Relaxed structures from a DFT study of these cases:
- an O vacancy with added H near the interface of amorphous HfO2 on amorphous Al2O3
- an O vacancy near the interface of amorphous HfO2 on amorphous Al2O3

They can include metastable forms and reference structures, such as a clean host or a free molecule. Learned potentials proposed many of the starting structures, and made any amorphous part.

A periodic cell (Al52HHf40O157, charge +3), relaxed in r2SCAN:
250
Lattice="11 0 0 0 11 0 0 0 23.3476" pbc="T T T"
O 6.664 2.695 0.053
O 0.814 4.487 0.143
Al 3.344 7.141 0.054
Al 7.963 5.691 0.191
Hf 0.129 6.532 0.275
Hf 1.236 9.486 0.36
Hf 4.717 2.237 0.469
O 9.719 3.063 0.482
O 3.805 5.422 0.514
O 2.464 0.152 0.56
O 7.266 7.229 0.725
Hf 8.239 1.812 0.84
Hf 4.563 9.951 1.018
O 10.157 8.262 1.142
Hf 8.156 8.945 1.065
O 1.82 7.58 1.163
O 4.485 7.796 1.343
O 8.682 10.973 1.493
O 1.011 1.922 1.671
O 7.542 4.91 1.723
O 6.387 9.805 1.786
Hf 5.407 5.767 1.862
O 5.079 3.724 1.967
O 10.223 5.641 2.016
O 4.445 1.115 2.054
Hf 0.08 3.748 2.157
O 0.947 9.844 2.374
O 7.119 1.747 2.668
O 3.492 9.91 2.702
Hf 2.352 0.69 2.766
O 1.665 4.38 3.021
Hf 2.933 7.974 3.089
Hf 10.697 8.325 3.166
O 8.479 9.015 3.165
O 3.934 6.253 3.338
Hf 7.408 10.86 3.353
Hf 8.464 5.24 3.46
O 6.58 6.447 3.526
O 9.56 3.454 3.562
Hf 5.274 2.603 3.681
O 1.21 7.147 3.673
O 3.456 1.808 4.151
O 9.444 6.967 4.202
O 1.225 0.874 4.438
O 7.071 3.958 4.382
O 8.932 0.541 4.535
O 4.474 4.194 4.613
Hf 2.566 5.157 4.586
Hf 7.449 7.939 4.724
O 6.366 9.766 4.744
O 3.182 8.48 5.002
O 10.788 9.163 4.982
Hf 8.352 2.49 5.069
O 6.401 1.579 5.211
Hf 10.737 0.114 5.471
O 1.847 3.524 5.578
Hf 5.672 5.572 5.567
O 7.726 6.044 5.723
O 5.752 7.607 5.882
O 1.256 6.059 6.02
Hf 4.611 9.29 6.019
O 4.122 0.269 6.117
Hf 2.577 1.641 6.083
O 9.98 5.069 6.119
Hf 10.454 7.182 6.101
O 10.25 2.108 6.226
O 8.58 8.59 6.222
O 3.765 5.875 6.413
O 1.371 0.043 6.845
O 8.05 3.171 6.931
O 4.251 2.823 7
Hf 0.56 4.132 6.997
Hf 5.604 1.27 7.19
O 0.842 8.212 7.326
O 9.839 10.645 7.382
O 6.203 5.002 7.463
Hf 8.331 5.107 7.478
Hf 7.86 9.863 7.527
O 7.673 0.847 7.552
Hf 2.511 6.966 7.569
O 5.818 10.148 7.7
O 3.643 8.708 7.834
O 1.522 2.446 7.87
O 9.511 6.884 7.873
Hf 9.361 1.833 8.104
Hf 0.544 9.952 8.318
O 1.466 5.36 8.363
O 9.979 3.867 8.469
Hf 4.804 4.048 8.557
O 3.805 0.845 8.712
O 5.914 2.403 8.946
O 4.05 5.913 9.244
O 8.325 9.326 9.334
O 10.873 0.836 9.397
Hf 4.223 9.974 9.378
Hf 2.134 1.642 9.598
O 8.198 5.488 9.564
O 3.13 3.478 9.739
O 2.033 10.379 9.712
Hf 9.315 7.401 9.82
O 10.91 8.695 9.898
O 8.774 2.258 10.044
O 2.2 7.33 9.984
O 5.706 8.492 9.982
Hf 2.166 5.224 10.222
O 5.761 0.013 10.422
Hf 9.419 4.161 10.512
O 0.594 4.01 10.556
O 5.531 4.037 10.805
Hf 4.401 7.216 10.792
Hf 5.445 1.952 10.909
Hf 7.15 9.673 11.007
O 10.23 6.15 11.106
O 3.576 9.027 11.215
Hf 10.071 0.959 11.305
Hf 1.463 9.002 11.255
O 3.621 1.433 11.39
O 8.134 7.873 11.354
O 1.131 1.577 11.583
O 8.148 0.322 11.796
O 3.14 5.918 11.989
Al 6.275 4.91 12.06
O 5.914 6.62 12.134
O 10.939 10.206 12.055
O 10.005 2.847 12.185
Al 0.685 3.342 12.157
O 7.994 4.653 12.374
Al 2.525 1.356 12.794
O 6.275 2.046 12.804
Al 10.512 6.519 12.803
O 0.963 7.612 12.807
Al 7.404 7.453 12.909
O 6.783 9.184 12.975
O 2.119 3.175 13.148
O 2.173 10.376 13.14
O 0.469 5.043 13.175
Al 7.962 1.211 13.389
Al 2.374 6.676 13.363
O 9.752 0.703 13.703
O 9.022 6.989 13.693
Al 0.301 10.629 13.806
O 6.046 4.545 13.896
O 3.521 7.94 13.924
Al 7.975 4.296 14.129
O 3.787 1.173 14.15
Al 3.423 9.745 14.272
Al 5.489 1.632 14.364
O 8.457 2.663 14.382
Al 1.43 4.181 14.473
O 6.816 0.433 14.606
O 1.008 1.199 14.631
O 4.973 5.277 14.599
O 6.723 7.303 14.677
Al 6.786 9.652 14.682
Al 10.2 2.052 14.868
O 2.324 5.756 14.906
Al 4.964 7.392 14.862
O 5.072 9.379 15.17
O 10.891 9.598 15.18
O 10.874 3.712 15.32
Al 8.423 7.234 15.531
Al 2.535 1.266 15.62
O 2.49 3.252 15.614
O 8.482 5.209 15.59
O 8.246 9.138 15.575
Al 4.123 4.142 15.714
O 5.13 2.682 15.805
O 2.97 10.497 15.815
O 10.182 6.981 16.152
O 9.776 1.153 16.329
Al 10.393 5.152 16.354
Al 9.327 10.372 16.361
O 4.328 7.063 16.488
Al 0.154 8.438 16.48
Al 2.55 6.27 16.666
Al 4.301 10.03 16.999
O 7.534 3.054 17.223
H 6.042 4.938 17.17
O 1.048 5.242 17.156
O 1.724 7.824 17.151
O 3.483 4.786 17.256
Al 7.814 4.801 17.255
O 2.963 1.787 17.397
Al 2.103 3.589 17.443
O 7.516 6.885 17.368
Al 8.525 1.685 17.476
Al 4.822 2.017 17.462
O 7.992 10.993 17.515
O 5.314 0.389 17.606
O 10.379 9.623 17.612
Al 5.69 7.29 17.683
O 5.569 9.023 17.819
O 9.679 4.614 17.906
O 2.966 10.024 18.246
Al 6.745 10.256 18.53
Al 2.144 8.577 18.73
O 4.915 3.145 18.764
O 1.08 3.497 18.872
Al 5.788 4.705 18.873
O 9.161 2.023 19.089
O 7.597 5.01 19.094
Al 0.102 5.083 19.079
O 5.361 6.412 19.14
Al 8.082 7.033 19.225
Al 10.753 10.372 19.189
Al 2.787 0.401 19.354
O 0.971 0.637 19.386
O 7.667 8.87 19.363
O 9.806 6.833 19.495
Al 8.825 3.744 19.578
O 0.719 8.977 19.677
O 1.217 6.262 19.854
O 3.154 7.889 19.957
O 6.741 0.359 20.065
O 2.853 1.998 20.13
Al 1.089 2.277 20.152
Al 4.094 3.203 20.437
O 9.543 10.787 20.371
Al 8.287 1.231 20.505
O 10.26 4.239 20.522
Al 0.069 7.54 20.479
O 5.498 4.484 20.637
O 3.837 10.618 20.597
Al 2.78 6.283 20.78
O 7.856 2.994 20.873
O 7.335 7.025 20.934
O 3.016 4.502 21.072
Al 7.333 8.784 21.113
Al 4.056 8.854 21.194
Al 5.37 0.29 21.3
Al 5.855 6.133 21.258
O 5.136 2.212 21.5
O 5.739 9.358 21.525
O 0.555 2.405 21.848
Al 6.494 3.488 21.814
O 4.394 6.981 21.773
Al 9.608 10.637 22.126
O 0.138 8.06 22.169
O 8.508 0.992 22.305
Al 10.438 3.865 22.342
O 1.996 6.325 22.396
O 8.461 9.301 22.391
O 6.576 5.136 22.616
O 9.537 5.532 22.731
O 3.167 8.955 22.801
Al 2.558 4.536 22.889
O 0.152 10.959 22.867
O 5.225 0.347 23.074
O 2.868 2.768 23.199
Al 1.384 1.536 23.285

A periodic cell (Al52HHf40O157, charge +2, net moment 1 μB), relaxed in r2SCAN:
250
Lattice="11 0 0 0 11 0 0 0 23.3476" pbc="T T T"
Al 3.325 7.198 0.048
O 6.614 2.673 0.083
O 0.786 4.54 0.142
Al 7.999 5.688 0.322
Hf 0.111 6.588 0.259
Hf 1.201 9.543 0.37
Hf 4.66 2.247 0.473
O 9.664 3.121 0.495
O 3.805 5.463 0.494
O 2.412 0.213 0.564
O 7.257 7.237 0.759
Hf 8.221 1.825 0.863
Hf 4.537 9.99 1.017
O 10.137 8.311 1.128
Hf 8.129 8.976 1.071
O 1.794 7.634 1.156
O 4.465 7.84 1.339
O 8.682 10.993 1.498
O 0.972 1.974 1.687
O 7.514 4.9 1.813
O 6.371 9.862 1.756
Hf 5.376 5.769 1.893
O 4.438 1.109 2.042
O 5.038 3.731 1.97
O 10.176 5.686 2.008
Hf 0.053 3.808 2.166
O 0.896 9.897 2.371
O 7.11 1.766 2.665
O 3.438 9.934 2.685
Hf 2.328 0.725 2.772
O 1.632 4.434 3.034
Hf 2.905 7.992 3.084
Hf 10.662 8.356 3.159
O 8.446 9.026 3.159
O 3.888 6.257 3.297
Hf 7.385 10.882 3.382
O 9.553 3.468 3.58
Hf 8.444 5.242 3.552
O 6.541 6.447 3.561
Hf 5.286 2.62 3.692
O 1.174 7.19 3.667
O 3.464 1.838 4.133
O 9.432 6.989 4.204
O 7.059 3.932 4.429
O 8.951 0.521 4.518
O 1.241 0.876 4.452
O 4.494 4.229 4.603
Hf 2.586 5.159 4.604
Hf 7.439 7.941 4.729
O 6.326 9.733 4.699
O 3.197 8.458 4.986
O 10.783 9.163 4.984
Hf 8.372 2.463 5.081
O 6.433 1.512 5.159
Hf 10.758 0.107 5.492
O 1.877 3.516 5.558
Hf 5.689 5.565 5.624
O 7.75 6.021 5.707
O 5.776 7.597 5.927
O 1.286 6.056 6.021
Hf 4.617 9.274 6.019
O 4.147 0.252 6.057
Hf 2.609 1.633 6.094
O 10.009 5.065 6.092
Hf 10.49 7.186 6.088
O 10.261 2.085 6.202
O 8.577 8.595 6.211
O 3.785 5.862 6.448
O 1.401 0.026 6.837
O 8.071 3.158 6.93
O 4.314 2.814 6.971
Hf 0.595 4.126 6.99
Hf 5.622 1.227 7.173
O 0.873 8.208 7.31
O 9.875 10.623 7.399
O 7.702 0.822 7.501
O 6.257 5.013 7.504
Hf 8.388 5.091 7.487
Hf 7.892 9.837 7.549
Hf 2.52 6.963 7.617
O 5.849 10.118 7.668
O 1.569 2.442 7.827
O 9.545 6.891 7.85
O 3.658 8.704 7.826
Hf 9.387 1.807 8.097
Hf 0.606 9.937 8.343
O 10.035 3.825 8.427
O 1.458 5.347 8.373
O 3.819 0.789 8.621
Hf 4.848 4.026 8.578
O 5.956 2.354 8.909
O 4.094 5.886 9.274
O 8.367 9.27 9.337
O 10.946 0.827 9.36
Hf 4.24 9.935 9.39
Hf 2.189 1.643 9.575
O 8.316 5.455 9.556
O 3.155 3.507 9.678
O 2.083 10.352 9.734
Hf 9.385 7.35 9.832
O 2.22 7.32 9.898
O 10.955 8.681 9.895
O 8.815 2.219 10.014
O 5.741 8.453 9.969
Hf 2.167 5.229 10.243
O 5.82 10.96 10.37
Hf 9.545 4.089 10.521
O 0.698 3.863 10.553
O 5.642 3.981 10.781
Hf 4.479 7.151 10.821
Hf 5.573 1.899 10.866
O 10.417 6.112 11.046
Hf 7.193 9.611 11.005
O 3.688 1.488 11.222
O 3.608 8.972 11.216
Hf 10.164 0.847 11.271
Hf 1.496 8.905 11.302
O 8.239 7.847 11.387
O 1.237 1.481 11.555
O 8.241 0.228 11.745
Al 6.502 4.807 12.015
O 3.14 5.955 11.97
O 6.058 6.511 12.041
O 10.101 2.69 12.149
O 10.958 10.116 12.065
Al 0.792 3.211 12.189
O 8.273 4.588 12.183
Al 2.686 1.23 12.688
O 6.462 1.965 12.699
Al 10.634 6.39 12.791
O 1.067 7.491 12.809
Al 7.418 7.396 12.906
O 6.78 9.122 12.964
O 0.482 4.827 13.104
O 2.104 10.436 13.173
Al 8.079 1.159 13.336
O 2.197 2.988 13.27
Al 2.61 6.649 13.535
O 4.184 0.66 13.635
O 9.788 0.624 13.713
O 9.033 6.815 13.68
O 6.452 4.417 13.788
Al 0.328 10.603 13.838
Al 8.216 4.27 13.979
O 3.49 8.174 13.961
Al 5.606 1.47 14.189
Al 3.542 10.011 14.221
O 8.555 2.621 14.343
O 4.278 5.786 14.408
O 6.963 0.371 14.571
Al 1.442 4.126 14.556
O 6.664 7.308 14.693
Al 6.793 9.591 14.681
O 0.893 1.162 14.81
Al 10.225 2.019 14.879
Al 4.832 7.449 14.923
Al 5.204 4.455 14.973
O 1.858 5.88 15.009
O 10.848 9.582 15.213
O 10.797 3.733 15.317
O 5.112 9.451 15.289
O 5.141 2.692 15.466
Al 8.376 7.193 15.508
O 8.466 5.152 15.59
O 8.243 9.084 15.589
O 2.299 3.215 15.839
O 3.096 10.835 15.766
Al 2.23 1.375 15.958
O 10.067 6.979 16.218
Al 9.309 10.369 16.326
O 9.725 1.169 16.351
Al 10.347 5.146 16.36
Al 0.061 8.424 16.518
O 4.196 7.18 16.59
Al 2.364 6.305 16.69
Al 4.346 10.238 16.958
Al 5.535 2.33 17.244
O 7.263 2.943 17.167
Al 7.81 4.777 17.221
O 1.613 7.868 17.199
O 0.864 5.294 17.318
H 4.093 4.872 17.415
O 7.382 6.842 17.388
O 5.338 0.629 17.534
Al 8.483 1.667 17.464
O 7.953 10.994 17.495
Al 2.034 3.528 17.578
O 10.314 9.655 17.635
O 2.574 1.728 17.677
O 3.17 4.986 17.676
Al 5.562 7.431 17.699
O 9.54 4.523 17.887
O 5.525 9.169 17.897
O 2.951 10.091 18.155
Al 6.735 10.321 18.559
O 4.916 3.286 18.651
Al 2.134 8.672 18.705
O 0.961 3.512 18.981
O 7.485 4.912 19.019
O 5.246 6.424 19.049
O 9.016 2.079 19.072
Al 5.745 4.793 19.065
Al 0.069 5.113 19.073
Al 2.754 0.572 19.169
Al 8.028 7.122 19.182
Al 10.718 10.398 19.206
O 7.655 8.918 19.373
O 0.917 0.648 19.477
O 9.737 6.852 19.454
Al 8.793 3.782 19.617
O 0.683 9 19.668
O 1.147 6.282 19.914
O 3.109 7.944 19.952
O 6.706 0.419 20.058
O 2.813 2.053 20.211
Al 1.056 2.276 20.219
Al 4.044 3.244 20.439
O 9.487 10.839 20.37
Al 8.24 1.27 20.533
Al 0.015 7.567 20.451
O 3.807 10.688 20.485
O 10.175 4.327 20.553
O 5.465 4.557 20.758
Al 2.735 6.336 20.763
O 7.844 3.042 20.933
O 7.242 7.035 20.881
O 2.999 4.564 21.072
Al 7.276 8.805 21.113
Al 3.994 8.951 21.157
Al 5.296 0.347 21.251
O 5.131 2.262 21.459
Al 5.845 6.168 21.489
O 5.692 9.408 21.491
O 4.371 7.048 21.788
O 0.483 2.453 21.888
Al 6.479 3.502 21.877
O 0.077 8.083 22.145
Al 9.561 10.653 22.124
O 8.457 1.004 22.322
Al 10.389 3.924 22.356
O 1.982 6.378 22.404
O 8.411 9.311 22.38
O 6.606 5.137 22.726
O 9.505 5.582 22.751
O 3.133 9.02 22.789
Al 2.532 4.592 22.885
O 0.099 10.989 22.867
O 5.119 0.377 23.024
O 2.828 2.82 23.199
Al 1.336 1.592 23.302

A periodic cell (Al52HHf40O157, charge +1), relaxed in r2SCAN:
250
Lattice="11 0 0 0 11 0 0 0 23.3476" pbc="T T T"
Al 3.322 7.244 0.049
Al 7.805 5.724 0.066
O 0.775 4.562 0.17
Hf 0.02 6.604 0.281
Hf 1.184 9.535 0.356
O 2.328 0.251 0.452
Hf 4.803 2.246 0.457
O 9.729 3.037 0.503
O 3.728 5.57 0.596
O 7.034 7.212 0.722
Hf 8.211 1.798 0.807
Hf 7.983 8.928 1.098
Hf 4.502 10.004 1.064
O 1.662 7.694 1.248
O 9.929 8.188 1.159
O 4.396 7.884 1.388
O 8.564 10.932 1.46
O 1.03 2.031 1.624
O 7.524 4.959 1.657
Hf 5.386 5.838 1.861
O 6.272 9.8 1.918
O 4.362 1.098 2.013
O 5.071 3.757 1.951
O 10.204 5.658 2.024
Hf 0.083 3.824 2.178
O 0.704 9.998 2.288
O 7.035 1.737 2.57
O 3.257 9.938 2.642
Hf 2.326 0.788 2.739
O 1.661 4.444 3.065
Hf 2.874 7.975 3.13
Hf 10.619 8.422 3.127
O 8.423 9.045 3.185
O 3.908 6.275 3.349
Hf 8.445 5.267 3.406
Hf 7.372 10.902 3.419
O 9.565 3.482 3.549
O 6.58 6.451 3.531
Hf 5.314 2.634 3.66
O 1.121 7.271 3.769
O 3.492 1.847 4.128
O 9.428 6.99 4.171
O 1.264 0.892 4.431
O 7.093 3.937 4.355
O 8.996 0.567 4.461
O 4.543 4.22 4.616
Hf 2.659 5.114 4.636
Hf 7.482 7.931 4.752
O 6.387 9.748 4.8
O 3.251 8.501 4.995
O 10.751 9.188 4.983
O 6.483 1.512 5.102
Hf 8.418 2.499 5.061
Hf 10.787 0.124 5.481
O 1.909 3.49 5.562
Hf 5.754 5.545 5.633
O 7.792 6.006 5.701
O 5.789 7.564 5.91
Hf 10.61 7.179 6.034
O 4.193 0.243 6.069
Hf 2.652 1.619 6.093
O 10.104 5.077 6.081
O 1.395 6.036 6.056
Hf 4.669 9.265 6.064
O 10.307 2.085 6.179
O 8.597 8.574 6.243
O 3.861 5.784 6.534
O 1.441 0.016 6.811
O 4.356 2.797 6.947
O 8.126 3.175 6.906
Hf 0.664 4.129 7.015
Hf 5.67 1.226 7.162
O 0.97 8.206 7.296
O 7.752 0.818 7.44
O 9.923 10.62 7.411
O 6.334 5.019 7.515
Hf 8.473 5.113 7.462
Hf 7.939 9.828 7.566
Hf 2.598 6.936 7.679
O 5.895 10.123 7.709
O 1.629 2.428 7.826
O 9.668 6.9 7.825
O 3.723 8.689 7.872
Hf 9.439 1.783 8.068
Hf 0.68 9.929 8.342
O 10.096 3.8 8.398
O 1.498 5.345 8.425
Hf 4.878 4.056 8.543
O 3.888 0.802 8.671
O 6.013 2.373 8.859
O 4.112 5.908 9.286
O 8.402 9.215 9.35
O 0.025 0.821 9.355
Hf 4.294 9.945 9.438
O 8.409 5.479 9.515
Hf 2.216 1.672 9.612
O 3.219 3.518 9.667
O 2.142 10.336 9.746
Hf 9.464 7.316 9.829
O 0.014 8.68 9.896
O 8.866 2.168 9.966
O 2.26 7.314 9.957
O 5.785 8.463 10.018
Hf 2.199 5.218 10.302
O 5.885 10.955 10.412
O 0.836 3.723 10.528
Hf 9.624 4.03 10.479
O 5.64 4.002 10.702
Hf 5.586 1.911 10.8
Hf 4.52 7.148 10.857
O 10.586 6.022 10.966
Hf 7.264 9.585 11.046
O 3.717 1.506 11.242
Hf 10.213 0.817 11.268
Hf 1.525 8.883 11.339
O 3.643 8.967 11.286
O 8.408 7.851 11.47
O 1.297 1.403 11.598
O 8.283 0.234 11.742
Al 6.568 4.78 11.916
O 8.284 4.424 11.982
O 3.227 5.953 12.037
O 6.155 6.505 11.978
O 10.177 2.68 12.077
O 10.993 10.098 12.104
Al 0.889 3.128 12.207
O 6.488 2.029 12.62
Al 2.759 1.166 12.722
Al 10.755 6.248 12.734
O 1.117 7.438 12.82
Al 7.502 7.314 12.938
O 6.861 9.072 12.991
O 0.652 4.737 13.057
Al 8.134 1.302 13.274
O 2.116 10.447 13.281
O 2.243 2.866 13.377
O 9.075 6.295 13.517
O 4.287 0.563 13.587
Al 2.701 6.624 13.637
O 9.837 0.741 13.657
O 6.566 4.56 13.705
Al 8.36 4.514 13.897
Al 0.326 10.676 13.877
Al 5.65 1.491 14.097
O 8.605 2.789 14.246
O 3.504 8.153 14.167
Al 3.584 10 14.296
O 7.035 0.438 14.5
Al 1.476 4.077 14.64
O 4.304 5.822 14.556
O 6.759 7.251 14.699
Al 6.807 9.673 14.658
O 0.836 1.21 14.95
Al 10.19 2.106 14.898
Al 5.363 4.515 14.919
O 1.812 5.857 15.039
Al 4.942 7.467 15.112
O 10.722 9.67 15.198
O 5.242 2.745 15.31
O 10.788 3.809 15.319
O 5.162 9.467 15.324
O 8.376 5.172 15.735
O 8.136 9.133 15.705
Al 8.194 7.237 15.848
O 3.12 10.946 15.768
O 2.346 3.279 15.998
Al 2.178 1.446 16.064
O 9.958 7.087 16.113
O 9.582 1.231 16.307
Al 10.127 5.134 16.384
Al 9.227 10.438 16.361
H 5.977 4.952 16.512
Al 10.959 8.502 16.478
Al 1.876 6.277 16.749
O 4.831 7.055 16.846
Al 4.246 10.432 17.05
Al 5.49 2.45 17.116
O 1.574 7.997 17.097
O 7.196 2.954 17.303
Al 7.683 4.756 17.394
O 0.458 5.59 17.408
O 5.337 0.775 17.55
Al 8.449 1.721 17.524
O 7.479 6.866 17.513
O 7.922 0.036 17.574
O 10.284 9.735 17.634
O 2.655 1.659 17.759
Al 2.623 3.508 17.794
O 2.918 5.418 17.823
O 4.511 3.659 17.917
O 9.451 4.342 17.91
Al 4.647 5.498 17.884
O 5.343 9.391 17.984
Al 5.933 7.775 18.099
O 2.843 10.164 18.194
Al 6.615 10.474 18.566
Al 2.071 8.705 18.674
O 1.161 3.624 18.886
O 9.072 2.002 19.123
Al 0.125 5.101 19.096
O 7.562 5.013 19.206
O 5.358 6.484 19.205
Al 10.685 10.461 19.212
Al 2.689 0.607 19.283
O 7.279 8.729 19.287
Al 7.994 6.787 19.381
O 0.836 0.75 19.528
Al 8.793 3.757 19.619
O 9.687 6.907 19.597
O 0.65 9.059 19.669
O 3.047 7.973 19.916
O 1.06 6.364 19.978
O 6.687 0.382 20.115
Al 1.007 2.432 20.183
O 2.771 2.126 20.256
O 9.399 10.69 20.373
Al 8.235 1.228 20.548
O 10.279 4.191 20.532
Al 10.963 7.657 20.495
O 5.167 4.326 20.645
O 3.732 10.7 20.556
Al 2.631 6.401 20.805
O 7.859 2.984 20.924
Al 5.67 6.005 21.032
O 7.211 6.979 21.022
Al 3.793 3.252 21.072
O 2.706 4.66 21.142
Al 7.146 8.722 21.098
Al 3.923 8.934 21.148
Al 5.276 0.285 21.308
O 5.129 2.103 21.516
O 5.6 9.38 21.494
Al 6.393 3.476 21.683
O 4.28 6.987 21.721
O 0.516 2.45 21.921
Al 9.464 10.509 22.125
O 0.011 8.216 22.198
O 8.457 0.937 22.313
Al 10.399 3.905 22.378
O 8.262 9.24 22.398
O 6.471 5.102 22.484
O 1.899 6.512 22.485
O 9.458 5.552 22.733
O 3.115 9.018 22.813
O 10.961 10.959 22.909
O 3.197 3.057 22.952
Al 2.496 4.722 22.955
O 5.254 0.308 23.106
Al 1.025 1.413 23.29
O 6.688 2.733 23.342
